According to PBE, the (110) surface of Fe2CoPd (space group P4/mmm) (7.8 Å film) has an E_vac − EF of 4.63 eV.
At the r2SCAN+D3(BJ) level, a 2D sheet of monoclinic WMo2S3Se3 (space group Cm) (thickness 1 layer) shows a cleaving energy of 0.43 J/m^2.
Experiment gives SnO (P4/nmm) a smallest direct gap of 2.27 eV. At the HSE06@PBE level, SnO (space group Pmn21) shows a calculated min. direct gap of 2.554 eV.
According to LDA, monoclinic ordered In0.5Ga0.25Al0.25As0.75P0.25 (space group Cm) (remark: doubtful: it includes the strain energy of another functional's geometry) has a mixing energy relative to In2GaAlAs4 and In2GaAlP4 in the Cm structure of 5.272 meV/atom.
At the PBEsol level, neutral V_{S} (site 3 of 4) in monoclinic ordered Hg0.25Zn0.75S (space group Pm) ((010) biaxial strain ε = +2% ({11-20} in hexagonal indices), 32-atom cell, elemental reference states) shows an E_f of 3.83 eV.
At the HSEsol level, a (100) film of Li2VO2F (about 9 Å thick (on the ordered crystal's own axes), with Ni for the outermost V) shows a net spin moment of 0.25 Bohr magnetons per atom.
At the rev-vdW-DF2 level, the (0 0 1) surface of orthorhombic MgCuAl2 (space group Cmcm) (14.1 Å slab) (remark: doubtful: it includes the strain energy of another functional's geometry) shows a surface energy σ of 1.48 J/m^2.
According to r2SCAN+D3(BJ), a 2D sheet of monoclinic Ga3Te2Se (space group Cm) (thickness of 2 layers) (remark: doubtful) has an electron affinity of 3.47 eV.
At the LDA level, the (0001) surface of dhcp Co (space group P63/mmc) (4.0 Å film) shows a net spin moment of 1.65 Bohr magnetons per atom.
At the MS2 level, monoclinic ordered MgAl0.5In0.5PO5 (space group P21) shows a calculated largest Eg near the Fermi energy of 4.184 eV and a calculated E_LUMO − E_HOMO of 4.184 eV.
At the WC level, neutral V_{Ga} in corundum-type Ga2O3 (cell size N_atoms = 40) shows a cell spin magnetic moment of 3 Bohr magnetons and a maximum site-projected spin moment of 0.489 Bohr magnetons.
At the PBE level, neutral V_{Mg} in cubic Mg2SiO4 (space group Fd-3m) (cell size N_atoms = 28) shows a cell spin magnetic moment of 2 Bohr magnetons and a maximum site-projected spin moment of 0.239 Bohr magnetons.
According to optB88-vdW, N_{C} in trigonal Sn2CSi (space group P3m1) (25% N doping) has an average DOS within approximately ±0.4 eV of the Fermi level of 0.244 states/eV per atom.
At the PBEsol level, a 2D sheet of monoclinic Hf2SnS6 (space group C2/m) (thickness of 2 layers) shows a calculated energy band gap of 0.95 eV.
According to PBEsol, the (0 0 1) surface of rock-salt LiBr (10.8 Å slab) has an average nearest-neighbor distance ⟨dNN⟩ of 2.618 Å, a film thickness t from the outermost nuclear positions of 8.263 Å and a minimum atomic pair distance r_min of 2.568 Å.
According to HSE06, SrPbNiWO6 (space group F-43m) has a calculated energy band gap of 3.91 eV.
At the r²SCAN level, neutral V_{Pt} (next to 12 Pt) in cubic Pt7Au (space group Fm-3m) (cell size N_atoms = 32) shows an average DOS within approximately ±0.4 eV of the Fermi level of 1.174 states/eV per atom.
According to PBEsol, the (1 1 0) surface of tetragonal ordered Sc0.5Al0.5N (space group P4/mmm) (4.3 Å slab) has a surface energy σ of 1.23 J/m^2.
According to MACE-MPA-0 (machine-learned potential), cubic Pd12InPb3 (space group Im-3m) has a transverse acoustic velocity vT in polycrystalline form of 1.968 km s⁻¹ and a Debye temperature from elastic constants of 254.3 K.
According to WC, the (11-20) surface of hexagonal CoAg (space group P-6m2) (6.7 Å slab) has an average DOS within approximately ±0.2 eV of the Fermi level of 1.153 states/eV per atom, an electron spin polarization in an energy window around EF of -75.74 % and a maximum site-projected spin moment of 1.807 Bohr magnetons.
According to PBE, a thin (001)-oriented layer of Mo (thickness ≈ 8 Å) has an E_vac − EF of 3.94 eV.
According to PBEsol, hexagonal InH3O3 (space group P63/m) has a static dielectric constant ε0 of 6.6.
According to r²SCAN, Ca2N (space group R-3m) has a formation energy of -0.91 eV/atom.
According to PBEsol, a thin (100)-oriented layer of FeAs2 (thickness ≈ 10 Å) has an E_vac − EF of 4.73 eV.
According to r²SCAN, the (11-20) surface of trigonal ordered Mg0.5Cd0.5S0.5Se0.5 (space group P3m1) (6.2 Å slab) has an ionization potential (IP) of 6.22 eV.
According to PET-OMat-S (machine-learned potential), tetragonal ordered ScAs0.5P0.5 (space group P4/mmm) has an atomic volume of 19.8 Å³ per atom.
According to PBE0@PBE, the (11-20) surface of α-LiAlO2 (7.0 Å slab) has an electron affinity of 1.68 eV.
According to LDA, a (001) film of PdAu (about 12 Å thick ({111} on the underlying cubic axes), with Pt for the outermost Pd) has an average DOS within approximately ±0.2 eV of the Fermi level of 0.885 states/eV per atom.
At the PBEsol level, rhombohedral GaScIn2O6 (space group R3) shows a mass per unit volume of 6.254 g/cm3, an average nearest-neighbor distance ⟨dNN⟩ of 2.032 Å, a lattice parameter along the a axis of 5.335 Å, a c-axis length of 14.23 Å, a mean interatomic distance between indium and its 6 nearest neighbouring atoms of 2.194 Å and a mean interatomic distance between scandium and its 6 nearest neighbouring atoms of 2.119 Å.
At the LDA level, Cu6AlSn (space group Pmm2) shows a calculated energy band gap of 0.00 eV.
According to r2SCAN+SOC, the (0 0 1) surface of orthorhombic RhGe (space group Pnma) (9.7 Å slab) has an average DOS within approximately ±0.2 eV of the Fermi level of 0.499 states/eV per atom.
At the revTPSS level, monoclinic ordered GeSe0.5Te0.5 (space group P21/m) (remark: doubtful: it includes the strain energy of another functional's geometry) shows a formation energy of -0.16 eV/atom.